At the hybrid DFT (HSE06) level, monoclinic YBiO₂Te (space group P2₁/m) (on the lattice of LaBiO2Te) shows a threshold energy for strong absorption (10 per micrometer) of 2.900 eV, a reflectance (589 nm) of 28.71 %, a refractive index at 589 nm of 3.309, an extinction coefficient κ (λ = 589 nm) of 0.000, a refractive index at 193 nm of 1.630 and an extinction coefficient κ (λ = 193 nm) of 1.839.
At the DFT-PBEsol level, tetragonal yttrium orthoniobate (+2% biaxial strain in the (001) plane) shows a threshold energy for strong absorption (10 per micrometer) of 4.173 eV, a reflectance (589 nm) of 16.82 %, a refractive index at 589 nm of 2.391, an extinction coefficient κ (λ = 589 nm) of 0.000, a refractive index at 193 nm of 2.572 and an extinction coefficient κ (λ = 193 nm) of 0.941.
According to hybrid DFT (HSE06), scheelite-type LuVO4 (space group I41/a) (+3% uniaxial strain along [110]) has a threshold energy for strong absorption (10 per micrometer) of 4.527 eV, a reflectance (589 nm) of 15.23 %, a refractive index at 589 nm of 2.280, an extinction coefficient κ (λ = 589 nm) of 0.000, a refractive index at 193 nm of 2.264 and an extinction coefficient κ (λ = 193 nm) of 1.050.
At the rev-vdW-DF2 level, rhombohedral mercury molybdenum fluoride (HgMoF₆) (space group R3̄m) shows a threshold energy for strong absorption (10 per micrometer) of 0.734 eV, a reflectance (589 nm) of 4.288 %, a refractive index at 589 nm of 1.522, an extinction coefficient κ (λ = 589 nm) of 0.000, a refractive index at 193 nm of 1.370 and an extinction coefficient κ (λ = 193 nm) of 0.718.